formula & case & method & remark & result \\
\hline
HfO2/N-incorporated SiO2 on (001) silicon & Hf atom (bonded to 6 O at 1.93 to 2.32 Å; 5.0 Å into the amorphous HfO2 from the SiO2/HfO2 interface nearest the channel's upper face) in a stack & PBEsol ΔSCF on HSE06 geometries & atoms' shifts narrowly missed their lab check; one small model of the interface; a final state kept from drawing electrons into an empty level; the frozen core made Hf's shifts 21% too large in test molecules & ΔEB(Hf 4f) referenced to the average line position inside the a-HfO2 layer -0.18 eV; initial-state contribution to the Hf 4f core-level shift relative to the mean line inside the amorphous HfO2 -0.25 eV; ΔBE(Hf 4f) from final-state screening (vs. a-HfO2 interior average) 0.07 eV \\
monoclinic HfO2(001) on amorphous SiO2 & Hf atom (bonded to 5 O at 1.89 to 2.25 Å and 1 H at 2.01 Å; bonded to the added H; 1.2 Å into the monoclinic HfO2 from the interface) at interstitial H (charge -1; 0.4 Å into the monoclinic HfO2 from the interface) in a stack & HSE06 ΔSCF & atoms' shifts narrowly missed their lab check; one small model of the interface; the frozen core made Hf's shifts 21% too large in test molecules & ΔEB(Hf 4f) relative to the average inside defect-free monoclinic HfO2 -0.60 eV \\